When interstitial Cu in YAG (Y3Al5O12) (Ia-3d) (with the pure elements as reservoirs) is calculated with HSE06 hybrid DFT (remark: a lower state may be missing; not checked against measurements), the formation energy with the Fermi level at midgap is 3.70 eV, the stable charge state q at midgap EF is 1 e, the formation energy in the +3 charge state with the Fermi level at the valence band maximum is -1.75 eV, the formation energy in the +2 charge state with the Fermi level at the valence band maximum is -1.54 eV and the formation energy in the +1 charge state with the Fermi level at the valence band maximum is 0.55 eV.
When an As atom occupying an In lattice site (As_{In}) in cubic In2O3 (1 × 10²⁰ cm⁻³ defects in the +2 charge state on S6 indium sites, excluding phonon scattering by free carriers) is calculated with HSE06 (partly with r2SCAN force constants) + T-matrix and Boltzmann transport (remark: the same calculation in r2SCAN missed its lab check on dopants that give free carriers), the average mass-only phonon-defect scattering rate at 0.5 THz is 0.0018 ns⁻¹, the average mass-only phonon-defect scattering rate at 1 THz is 0.027 ns⁻¹, the average mass-only phonon-defect scattering rate at 1.5 THz is 0.14 ns⁻¹, the average mass-only phonon-defect scattering rate at 2 THz is 0.50 ns⁻¹, the average mass-only phonon-defect scattering rate at 3 THz is 5.8 ns⁻¹ and the average mass-only phonon-defect scattering rate at 4 THz is 14 ns⁻¹.
When BO on the Si-terminated (111) surface of CoSi2 is calculated with optB88-vdW//rev-vdW-DF2 (remark: the same calculation in rev-vdW-DF2 missed its lab check), the ΔE_form with BH3, H2O and H2 gases as the energy reference is -1.86 eV.
We ran PBE0-D3(BJ)//ωB97X-D3(BJ) on the gas-phase dissociation Pd(acac)2 → Pd(acac) + acac (acac: acetylacetonato) (remark: not checked against measurements) and found that its 0 K bond dissociation energy is 3.44 eV.
We ran r2SCAN meta-GGA on an O atom (neighbours Ga at 2.07 Å (which has 5 O), In at 2.19 Å (5 O), In at 2.24 Å (6 O), In at 2.57 Å (6 O); 1.59 Å from the defect) at an O vacancy (charge +1; the missing O was bonded to 1 In and 2 Ga; nearest metals Ga at 1.7 Å, In at 1.9 Å, Ga at 2.3 Å, In at 2.7 Å and Ga at 3.5 Å) in amorphous In-Ga-O with In:Ga = 1:2 (remark: not checked against measurements; a learned potential made the glass; this form is never the stable one in HSE06) and found that its isotropic ¹⁷O hyperfine constant a_iso is -107 MHz, its oxygen-17 principal hyperfine parameter A of smallest magnitude is -93.0 MHz, its ¹⁷O HFC tensor principal value of intermediate magnitude is -95.0 MHz and its principal value of A(¹⁷O) with the largest magnitude is -132 MHz.
We ran HSE06 on r2SCAN geometries on a Zn atom (bonded to 4 O at 1.94 to 2.02 Å) (the lower in coupling of 2 such) in amorphous 5:1:6 indium-gallium-zinc oxide (non-defective cell, melt-quench realization 2) (remark: such values missed their lab check; a learned potential made the glass) and found that its ⁶⁷Zn quadrupole coupling C_Q (eQV_zz/h) is -20.2 MHz.
We ran r2SCAN-D4//PBE0-D3(BJ) on the gas-phase reaction SnH3(vinyl) → SnH4 + C2H2 (remark: not checked against measurements) and found that its one-step enthalpy of the transition state relative to the reactants at 298 K is 328.0 kJ/mol.
We ran optB88-vdW on rev-vdW-DF2 geometries on an ordered monolayer of the amine C6H7N (R-NH2 → RNH2*, R = phenyl) on bare TiN(100) (3.2 molecules per nm², 2 per cell) (remark: this kind of calculation missed its lab check; such changes were mostly too negative; noisy by about 0.05 eV) and found that its overlayer-induced change in work function ΔW is -0.82 eV.